Relaxed structures from a DFT study of interstitial Cu at the In core of the 30° Shockley partial in InP (F-43m)

They can include metastable forms and reference structures, such as a clean host or a free molecule. Learned potentials proposed many of the starting structures, and made any amorphous part.

The defect in the dipole's cell (CuIn288P288, charge -1), relaxed in r2SCAN:
577
Lattice="22.3452 -20.4671 0.9988 21.172 20.4671 -0.9253 0 0 16.707" pbc="T T T"
P 13.006 9.791 -0.406
In 27.548 7.221 -0.258
P 27.515 9.776 -0.256
In 15.438 10.62 -0.274
In 29.907 10.649 -0.34
P 17.897 6.384 -0.227
P 25.144 6.374 -0.197
In 20.314 7.224 -0.193
P 20.287 9.779 -0.206
In 22.699 10.627 -0.203
P 15.473 13.186 -0.247
P 22.702 13.183 -0.161
In 17.899 14.036 -0.17
In 25.107 14.036 -0.197
P 17.972 16.596 -0.074
P 25.132 16.59 -0.111
In 20.397 17.468 -0.053
In 15.858 0.44 0.035
In 22.94 0.414 0.02
P 13.521 -0.481 0.142
In 27.981 -2.975 0.218
In 13.549 -3.033 0.295
P 30.54 -7.206 0.391
P 32.972 -3.658 0.363
In 11.177 -6.563 0.486
In 32.969 -6.318 0.495
P 11.226 -4.049 0.497
P 8.738 -7.279 0.622
In 6.348 -3.002 0.741
In 35.575 -3.028 0.848
P 6.391 -0.441 0.875
In 4.058 0.471 0.996
Cu 33.431 -1.372 1.07
P 42.95 -0.439 1.103
In 40.558 0.427 1.167
P 4.402 3.005 1.245
P 35.571 -0.426 1.262
In 6.858 3.832 1.306
P 6.92 6.391 1.419
In 35.941 3.914 1.515
P 9.972 -0.636 1.642
P 35.974 6.457 1.557
In 9.36 7.205 1.617
P 11.89 2.922 1.718
P 33.515 3.217 1.683
In 31.142 7.298 1.7
P 31.13 9.84 1.731
In 11.795 10.666 1.665
In 14.301 3.822 1.845
P 14.244 6.381 1.763
P 28.764 6.388 1.826
P 16.656 9.781 1.825
In 26.312 10.628 1.839
P 31.335 -0.505 1.922
In 28.824 3.831 1.882
P 21.527 6.375 1.902
In 16.669 7.221 1.851
In 23.936 7.224 1.891
P 23.906 9.779 1.883
In 19.076 10.627 1.881
P 19.096 13.187 1.922
P 26.307 13.183 1.877
In 21.511 14.042 1.937
P 19.187 2.974 1.954
P 26.429 2.972 1.954
In 21.596 3.821 1.967
P 21.57 16.6 2.032
In 23.981 17.469 2.003
P 24.179 -0.441 2.107
In 12.244 0.412 2.145
In 19.348 0.425 2.132
In 26.574 0.42 2.066
P 16.949 -0.428 2.184
P 19.523 -17.483 2.299
In 21.933 -16.619 2.25
P 22.002 -14.062 2.335
In 24.419 -13.214 2.34
In 21.995 -6.392 2.339
P 21.928 -3.838 2.262
In 17.102 -2.98 2.299
In 24.338 -2.992 2.269
In 17.208 -13.182 2.396
P 24.441 -10.655 2.371
P 17.204 -10.632 2.426
In 19.613 -9.79 2.375
In 26.862 -9.816 2.416
P 26.848 -7.255 2.384
P 19.584 -7.236 2.357
In 14.754 -6.403 2.448
P 29.185 -3.86 2.354
P 14.71 -3.848 2.408
In 29.27 -6.421 2.464
In 9.964 -3.099 2.482
In 31.595 -3.059 2.469
In 33.5 0.848 2.517
P 31.726 -10.682 2.56
In 12.376 -9.813 2.567
P 12.358 -7.265 2.61
P 34.169 -7.213 2.611
In 7.533 -6.432 2.718
In 36.614 -6.434 2.842
P 7.56 -3.882 2.78
In 7.822 0.43 2.808
P 36.693 -3.871 2.967
In 39.133 -3.009 3.027
P 2.97 -0.439 3.103
P 39.326 -0.452 3.227
In 0.583 0.436 3.161
In 36.934 0.388 3.373
P 8.131 2.93 3.377
P 37.083 2.967 3.573
In 10.591 3.722 3.749
P 10.583 6.309 3.726
In 34.779 7.283 3.666
In 32.37 4.035 3.823
P 32.342 6.551 3.803
In 12.999 7.209 3.834
P 13.007 9.786 3.773
In 29.924 10.665 3.831
P 30.051 2.96 3.948
In 27.555 7.239 3.915
P 27.526 9.793 3.918
In 15.435 10.622 3.908
P 15.467 13.186 3.943
P 15.527 2.97 3.971
In 17.952 3.814 4.026
In 25.216 3.825 4.033
P 17.889 6.371 3.951
P 25.153 6.38 3.976
In 20.307 7.219 3.986
P 20.289 9.778 3.97
In 22.701 10.631 3.975
P 22.717 13.191 4.014
In 17.89 14.036 4.013
In 25.126 14.051 3.98
In 30.163 0.381 4.092
P 22.818 2.97 4.061
P 17.956 16.596 4.121
P 25.192 16.612 4.063
In 20.375 17.463 4.13
P 27.765 -0.451 4.175
P 20.585 -0.438 4.206
In 15.659 0.424 4.235
In 22.976 0.419 4.186
P 23.125 -17.475 4.336
In 25.548 -16.613 4.341
In 20.719 -2.989 4.345
In 18.314 -16.627 4.396
P 25.625 -14.056 4.434
In 20.795 -13.209 4.429
P 23.206 -7.244 4.435
In 18.38 -6.393 4.449
P 18.318 -3.84 4.38
P 25.557 -3.848 4.378
In 27.97 -2.995 4.432
P 13.221 -0.436 4.369
P 18.385 -14.065 4.473
In 28.052 -13.214 4.5
P 28.087 -10.65 4.516
P 20.811 -10.65 4.462
In 16.005 -9.793 4.527
In 23.226 -9.802 4.456
P 15.977 -7.244 4.519
In 25.625 -6.405 4.463
In 13.478 -2.984 4.474
P 13.604 -10.645 4.623
In 30.516 -9.808 4.632
P 30.527 -7.231 4.572
P 32.985 -3.762 4.574
In 11.114 -6.354 4.672
In 32.951 -6.348 4.681
P 11.06 -3.765 4.691
P 8.733 -7.252 4.797
In 6.435 -2.997 4.91
In 35.445 -2.981 5.035
P 6.734 -0.439 5.001
In 4.291 0.428 5.138
P 42.868 -0.442 5.286
In 33.588 0.683 5.291
In 40.478 0.429 5.36
P 4.44 2.983 5.412
P 35.82 -0.477 5.504
In 6.882 3.814 5.462
P 6.931 6.378 5.583
In 35.959 3.913 5.687
P 35.978 6.456 5.744
In 9.364 7.201 5.786
In 11.796 10.659 5.845
P 11.841 2.884 5.925
P 33.56 3.152 5.884
P 14.231 6.358 5.945
In 31.131 7.318 5.91
P 31.125 9.855 5.916
In 14.272 3.791 6.036
In 28.817 3.827 6.019
P 28.759 6.387 5.994
In 16.658 7.209 6.028
P 16.654 9.771 6.002
In 26.311 10.622 6.015
P 19.193 2.973 6.126
P 26.423 2.969 6.122
In 21.602 3.82 6.141
P 21.529 6.374 6.077
In 23.938 7.221 6.064
P 23.905 9.775 6.058
In 19.074 10.622 6.057
P 19.1 13.182 6.095
P 26.301 13.175 6.059
In 21.514 14.042 6.108
P 31.457 -0.403 6.189
P 21.579 16.601 6.197
In 23.988 17.478 6.161
P 16.968 -0.437 6.281
P 24.162 -0.445 6.292
In 19.362 0.423 6.267
In 26.552 0.417 6.253
In 21.918 -16.616 6.428
P 21.923 -3.84 6.448
P 19.505 -17.481 6.474
P 21.996 -14.058 6.512
In 24.413 -13.202 6.519
P 24.443 -10.643 6.547
P 19.582 -7.236 6.542
In 21.993 -6.395 6.52
P 14.709 -3.856 6.535
P 29.254 -3.819 6.532
In 17.1 -2.987 6.454
In 24.332 -2.996 6.452
In 17.211 -13.183 6.576
P 17.204 -10.632 6.612
In 19.613 -9.791 6.557
In 26.866 -9.802 6.597
P 26.862 -7.239 6.561
In 14.759 -6.408 6.606
In 29.285 -6.386 6.641
In 31.678 -2.932 6.598
In 12.098 0.399 6.564
P 31.727 -10.689 6.737
In 12.375 -9.817 6.705
P 12.36 -7.271 6.7
P 34.164 -7.231 6.791
In 7.528 -6.447 6.907
In 9.928 -3.095 6.919
In 36.597 -6.412 7.023
P 7.529 -3.902 7
P 36.647 -3.851 7.131
In 39.089 -2.999 7.21
P 2.997 -0.426 7.189
In 7.68 0.449 7.233
In 0.601 0.436 7.274
P 39.31 -0.445 7.458
In 36.931 0.459 7.618
P 8.087 2.967 7.58
P 9.929 -0.627 7.749
P 37.099 3.012 7.765
In 34.761 7.292 7.845
In 10.561 3.741 7.941
P 10.574 6.322 7.907
In 32.352 3.933 7.977
P 32.349 6.479 7.968
In 12.996 7.21 8.012
P 13.007 9.785 7.953
In 29.905 10.652 8.017
P 15.558 2.973 8.145
P 29.996 3.006 8.124
P 17.898 6.382 8.126
In 27.549 7.218 8.093
P 20.288 9.778 8.147
P 27.515 9.774 8.095
In 15.435 10.624 8.08
P 15.47 13.188 8.108
In 30.162 0.461 8.215
P 22.815 2.966 8.239
In 17.97 3.83 8.198
In 25.218 3.818 8.211
P 25.144 6.372 8.154
In 20.315 7.223 8.161
In 22.7 10.626 8.151
P 22.703 13.182 8.192
In 17.894 14.038 8.184
In 25.108 14.036 8.156
P 25.134 16.59 8.242
P 27.778 -0.436 8.336
P 17.966 16.597 8.279
In 20.391 17.468 8.3
P 20.54 -0.434 8.389
In 15.858 0.44 8.389
In 22.944 0.413 8.367
P 23.131 -17.475 8.5
In 25.556 -16.616 8.499
In 20.699 -2.985 8.522
P 13.52 -0.48 8.496
In 18.332 -16.615 8.583
P 25.628 -14.058 8.599
In 20.801 -13.204 8.61
P 20.818 -10.647 8.64
In 23.231 -9.799 8.636
P 23.214 -7.242 8.612
In 18.363 -6.388 8.628
In 25.631 -6.397 8.638
P 18.294 -3.833 8.558
P 25.572 -3.84 8.55
In 13.549 -3.033 8.649
In 27.988 -2.982 8.588
P 18.392 -14.056 8.654
In 28.059 -13.225 8.666
P 28.089 -10.658 8.69
In 15.987 -9.79 8.705
P 15.956 -7.236 8.7
P 30.527 -7.23 8.746
P 32.98 -3.748 8.734
P 13.575 -10.622 8.802
In 30.515 -9.807 8.805
In 11.178 -6.562 8.841
In 32.947 -6.331 8.846
P 11.226 -4.048 8.851
P 8.738 -7.277 8.977
In 6.349 -3.003 9.095
In 35.42 -2.93 9.206
P 6.389 -0.441 9.228
In 4.055 0.47 9.348
P 42.959 -0.441 9.454
In 40.569 0.425 9.52
P 35.616 -0.395 9.632
P 4.401 3.004 9.598
In 6.857 3.831 9.66
P 6.92 6.39 9.773
In 35.927 3.894 9.876
P 35.969 6.442 9.913
P 9.972 -0.636 9.996
P 33.521 3.134 10.046
In 9.36 7.203 9.971
In 11.795 10.667 10.021
P 11.891 2.922 10.073
P 14.244 6.381 10.119
In 31.14 7.301 10.064
P 31.129 9.843 10.088
In 14.302 3.822 10.2
In 28.819 3.834 10.237
P 28.761 6.391 10.178
In 16.669 7.22 10.204
In 23.937 7.222 10.244
P 16.658 9.779 10.176
P 23.906 9.777 10.236
In 19.077 10.627 10.234
In 26.313 10.626 10.191
P 26.307 13.182 10.23
P 31.264 -0.452 10.321
P 19.188 2.972 10.307
P 26.425 2.971 10.305
In 21.598 3.819 10.319
P 21.528 6.374 10.255
P 19.097 13.186 10.272
In 21.511 14.042 10.289
In 26.567 0.418 10.417
P 21.571 16.6 10.382
In 23.982 17.469 10.356
P 16.951 -0.429 10.538
P 24.172 -0.443 10.457
In 12.244 0.412 10.499
In 19.351 0.424 10.485
In 21.935 -16.619 10.604
P 21.924 -3.839 10.614
In 24.335 -2.994 10.62
P 19.527 -17.483 10.652
P 22.004 -14.061 10.689
In 24.421 -13.212 10.694
P 24.443 -10.652 10.725
In 19.61 -9.793 10.729
P 19.582 -7.238 10.711
P 26.854 -7.249 10.737
In 21.993 -6.394 10.692
P 29.227 -3.839 10.706
In 17.102 -2.98 10.652
In 31.643 -2.951 10.745
In 33.505 0.666 10.673
In 17.201 -13.189 10.752
P 17.201 -10.637 10.78
In 26.864 -9.81 10.769
In 14.754 -6.403 10.802
In 29.274 -6.398 10.812
P 14.71 -3.848 10.762
In 9.964 -3.098 10.837
P 31.726 -10.685 10.914
In 12.375 -9.813 10.923
P 12.358 -7.265 10.965
P 34.165 -7.222 10.959
In 7.533 -6.43 11.073
P 7.56 -3.881 11.134
In 36.599 -6.405 11.182
In 7.822 0.43 11.161
P 36.661 -3.843 11.274
In 39.109 -3.01 11.372
P 2.971 -0.438 11.457
In 0.584 0.436 11.516
P 39.368 -0.46 11.589
In 36.981 0.378 11.697
P 8.131 2.93 11.731
P 37.095 2.959 11.927
In 34.774 7.273 12.02
In 10.591 3.723 12.103
P 10.583 6.311 12.081
P 13.006 9.79 12.13
In 32.377 3.995 12.158
P 32.344 6.521 12.15
In 12.999 7.212 12.19
In 29.922 10.667 12.187
P 15.528 2.969 12.325
P 30.034 2.976 12.309
P 17.89 6.371 12.304
P 25.152 6.379 12.33
In 20.308 7.218 12.338
In 27.553 7.24 12.269
P 20.289 9.777 12.323
P 27.525 9.794 12.272
In 15.435 10.625 12.254
In 22.702 10.631 12.328
P 15.466 13.19 12.275
In 25.126 14.051 12.333
In 30.112 0.4 12.44
P 22.816 2.968 12.415
In 17.954 3.813 12.38
In 25.214 3.824 12.386
P 22.718 13.19 12.367
In 17.89 14.035 12.363
P 25.192 16.612 12.416
P 27.728 -0.448 12.541
In 22.976 0.418 12.54
P 17.957 16.594 12.459
In 20.376 17.464 12.478
P 20.585 -0.439 12.561
In 15.66 0.424 12.588
P 23.126 -17.474 12.691
In 18.315 -16.626 12.749
In 25.549 -16.612 12.695
P 18.318 -3.842 12.733
P 25.555 -3.848 12.727
In 20.718 -2.99 12.698
P 13.222 -0.436 12.722
P 18.387 -14.065 12.826
P 25.626 -14.055 12.787
In 20.796 -13.209 12.782
P 20.811 -10.65 12.815
In 23.226 -9.802 12.809
P 23.206 -7.244 12.788
In 18.378 -6.395 12.803
In 25.624 -6.404 12.814
In 13.478 -2.984 12.828
In 27.969 -2.991 12.76
In 28.053 -13.211 12.853
P 28.089 -10.647 12.869
In 16.003 -9.797 12.88
P 15.976 -7.248 12.873
P 30.53 -7.223 12.92
P 32.981 -3.73 12.892
P 13.602 -10.653 12.977
In 30.517 -9.799 12.981
In 11.114 -6.353 13.026
In 32.947 -6.316 13.009
P 11.06 -3.765 13.046
P 8.732 -7.25 13.152
In 6.434 -2.996 13.264
In 35.442 -2.969 13.359
P 6.734 -0.438 13.355
In 4.291 0.43 13.492
In 33.588 0.66 13.469
P 42.876 -0.443 13.647
In 40.489 0.43 13.724
P 35.827 -0.475 13.823
P 4.441 2.985 13.766
In 6.882 3.817 13.816
P 6.932 6.382 13.937
In 35.953 3.898 14.033
P 35.978 6.444 14.095
In 9.366 7.207 14.139
P 33.565 3.106 14.212
In 11.793 10.677 14.196
P 11.841 2.884 14.278
P 14.231 6.359 14.299
In 31.135 7.31 14.252
P 31.127 9.849 14.266
In 14.272 3.791 14.389
In 28.807 3.837 14.373
P 21.529 6.374 14.431
P 28.757 6.394 14.351
In 16.658 7.21 14.38
In 23.937 7.22 14.418
P 16.653 9.773 14.351
P 23.904 9.775 14.413
In 19.074 10.621 14.409
In 26.31 10.622 14.37
P 19.1 13.182 14.446
P 26.3 13.175 14.413
P 31.463 -0.372 14.514
P 19.193 2.973 14.48
P 26.417 2.972 14.48
In 21.602 3.819 14.495
In 21.514 14.042 14.461
P 21.577 16.601 14.548
In 23.987 17.478 14.514
P 16.969 -0.437 14.635
In 19.362 0.423 14.621
In 26.54 0.42 14.619
P 24.154 -0.446 14.654
P 19.507 -17.481 14.829
In 21.919 -16.615 14.783
P 21.922 -3.841 14.801
In 17.101 -2.988 14.808
In 24.332 -2.996 14.802
P 21.998 -14.058 14.865
In 17.209 -13.187 14.928
In 24.414 -13.2 14.873
P 24.444 -10.642 14.9
In 19.612 -9.793 14.91
In 26.868 -9.8 14.949
P 19.581 -7.238 14.896
P 26.864 -7.237 14.913
In 21.992 -6.396 14.873
P 14.71 -3.857 14.888
P 29.24 -3.816 14.872
In 31.645 -2.897 14.889
In 12.098 0.399 14.918
P 17.203 -10.635 14.965
In 14.758 -6.409 14.959
In 29.287 -6.38 14.986
P 31.728 -10.68 15.088
In 12.375 -9.818 15.056
P 12.36 -7.272 15.053
P 34.163 -7.203 15.131
In 7.527 -6.446 15.262
In 9.927 -3.095 15.273
In 36.61 -6.431 15.364
P 7.528 -3.901 15.354
P 36.682 -3.868 15.435
P 2.999 -0.426 15.546
In 39.119 -2.995 15.554
In 0.604 0.437 15.634
In 7.68 0.45 15.587
P 39.298 -0.442 15.816
In 36.901 0.441 15.936
P 8.088 2.968 15.933
P 9.929 -0.627 16.103
P 37.092 2.996 16.119
In 34.761 7.29 16.191
In 10.562 3.743 16.295
In 32.346 3.922 16.279
P 10.574 6.325 16.259
P 32.35 6.47 16.311
In 12.996 7.214 16.363
In 30.177 0.461 16.541
P 15.558 2.973 16.498
P 29.994 3.004 16.475
P 22.814 2.967 16.596
In 17.969 3.832 16.552
In 25.216 3.821 16.568
P 20.538 -0.434 16.745
P 27.792 -0.43 16.696
P 23.132 -17.475 16.855
In 18.326 -16.621 16.935
In 25.557 -16.613 16.853
P 18.295 -3.833 16.912
P 25.57 -3.84 16.903
In 20.7 -2.985 16.876
P 18.39 -14.061 17.006
P 25.631 -14.055 16.952
In 20.799 -13.207 16.962
In 28.062 -13.219 17.02
P 20.817 -10.649 16.993
P 28.095 -10.649 17.043
In 23.231 -9.8 16.988
P 23.214 -7.242 16.965
In 18.363 -6.389 16.981
In 25.631 -6.398 16.988
In 15.986 -9.791 17.057
P 15.956 -7.237 17.053
P 13.575 -10.623 17.153
In 30.523 -9.793 17.157
